Simulation summary

Crystal; System; Theory; Remark; ¹¹⁵In quadrupolar coupling constant C_Q [MHz]; EFG asymmetry parameter η
amorphous indium-zinc oxide (2:1 In:Zn); "In atom (with a share of the trapped electrons; neighbours O at 2.15, 2.17, 2.35 and 2.47 Å; nearest metal Zn at 2.82 Å; 6.72 Å from the defect) at interstitial H (charge -1; as a hydroxyl; nearest metals Zn at 2.5 Å, In at 2.5 Å, Zn at 2.5 Å, In at 2.9 Å and Zn at 3.1 Å)"; HSE06 on r2SCAN geometries; "such values missed their lab check, which had only other elements; a learned potential made the glass; it may ionize in a larger cell; metals trap two of the electrons, and in HSE06 such forms are almost never as stable as charge +1"; -329; 0.57